Simulation summary

[rev-vdW-DF2//r²SCAN+rVV10] otherwise adsorbate-free GaSb(110) surface, reaction In(CH3)2* → InCH3* + CH3(g) (desorption of a radical) at a surface Sb atom, in-plane supercell area 1.58 nm² (remark: not checked against measurements): ΔE_des = 1.94 eV
[HSE06-D3(BJ)//r²SCAN+rVV10] GaAs(111)A-2×2, otherwise clean, reaction C2H5* → C2H5(g) (desorption of a radical) at a surface Ga atom, an adjacent As free of adsorbates, cell area 1.66 nm² (remark: not checked against measurements): ΔE_des = 1.26 eV
[r²SCAN+rVV10] otherwise adsorbate-free GaAs(110) surface, reaction Cl* → Cl(g) (desorption of a radical) at a surface Ga atom, an adjacent As free of adsorbates, cell area 1.35 nm² (remark: not checked against measurements): ΔE_des = 2.68 eV